{"formula": "low-density a-InGaZnO4 model with ρ = 4.75 g·cm⁻³", "case": "O atom (bonded to 2 In and 1 Ga; to 2 In, 1 Ga and 1 Zn without the defect; 3.17 Å from the defect) at an O vacancy holding one H (charge +1; as H on metal; the missing O was bonded to 2 Ga and 1 Zn; nearest metals Zn at 2.0 Å, Ga at 2.5 Å, Ga at 3.3 Å, In at 3.6 Å and In at 3.7 Å)", "xc": "r²SCAN", "remark": "not checked against measurements; a learned potential made the glass; includes a lasting rearrangement of the glass; without the cell's charged background, about 0.2 eV higher per unit of positive charge; with the core hole its sign may differ", "O 1s binding energy shift in the initial-state approximation, relative to the O mean in the pristine film [eV]": 0.52, "defect-induced initial-state shift in the O 1s binding energy of the same atom [eV]": -0.33}